DFT results

Crystal; Space group; Functional; Result; observed
CrVWO6; #102; r²SCAN+U; density 6.71 g/cm³; -
Mn3AgC; #221; r2SCAN; "density 7.01 g/cm³; cohesive energy 4.07 eV/atom; states at Fermi level 0.305 per eV per atom"; -
Sr2GeSe4; #40; r²SCAN+rVV10; "density 4.66 g/cm³; energy above competing phases -12 meV/atom; cohesive energy 4.19 eV/atom"; density = 4.66 g/cm³ (orthorhombic, calculated from lattice parameters)
Sr2TaMoO6; Fm-3m; r²SCAN+U; density 6.85 g/cm³; -
ScMn6Zn2Ge4; #191; r2SCAN; "density 6.91 g/cm³; cohesive energy 3.41 eV/atom; states at Fermi level 0.413 per eV per atom"; -
LuSbTe; #129; r²SCAN+rVV10; "density 8.66 g/cm³; cohesive energy 4.01 eV/atom; states at Fermi level 0.467 per eV per atom"; -
Sr5Pb3; #140; r2SCAN; "density 5.62 g/cm³; energy above competing phases 12 meV/atom; cohesive energy 2.89 eV/atom; states at Fermi level 0.23 per eV per atom"; -
LaCoO3; #167; PBE; "density 7.24 g/cm³; cohesive energy 5.94 eV/atom; states at Fermi level 0.20 per eV per atom"; density = 7.3 g/cm³ (perovskite, from unit-cell volume)
Ti6ZnTe; #200; r2SCAN; "density 5.91 g/cm³; energy above competing phases 44 meV/atom; cohesive energy 4.22 eV/atom; states at Fermi level 1.04 per eV per atom"; -
Ba2B3O4F5; #4; r2SCAN; "density 4.72 g/cm³; energy above competing phases 4 meV/atom; cohesive energy 6.10 eV/atom"; -
LiPd2B2; #139; r2SCAN; "density 7.03 g/cm³; energy above competing phases 129 meV/atom; cohesive energy 4.64 eV/atom; states at Fermi level 0.26 per eV per atom"; -
LiV2O5; #63; r²SCAN+U; "density 3.74 g/cm³; energy above competing phases 68 meV/atom"; -
GdNb2Mo2H4; #139; r2SCAN; "density 8.40 g/cm³; cohesive energy 4.45 eV/atom; states at Fermi level 0.418 per eV per atom"; -
β-V2O5; #11; r²SCAN+rVV10; "density 3.87 g/cm³; cohesive energy 5.94 eV/atom"; "V2O5 (Pmmn): cohesive energy = 5.56 eV per atom; V2O5 (rhombic, Pmmn): density = 3.357 g/cm³ (291 K)"
Ca2Ti3O8; #12; r2SCAN; "density 3.65 g/cm³; cohesive energy 6.56 eV/atom"; -
CsMn2AsTe; #107; r²SCAN+rVV10; "density 5.16 g/cm³; energy above competing phases -15 meV/atom; cohesive energy 3.45 eV/atom"; -